Simulation summary

When a sheet of HfVSe4 is calculated with DFT (PBEsol), the electron work function is 5.33 eV.
When a sheet of BiTaSe4 (+1% uniaxial strain in its plane, at right angles to a shortest lattice vector) is calculated with DFT (PBE), the electron work function is 5.51 eV.